DFT results

A S atom occupying a Hf site (SHf) in amorphous Hf33.33O66.67 (avg. over sites) was studied in HSE (remark: this method missed its lab check; a learned potential made the glass; only 3 of 6 sites gave a value), where its vertical charge transition level above the VBM, charge 0 to +1 equals 0.23 eV and its energy separation from the vertical 0 → +1 level up to the conduction band edge equals 5.31 eV.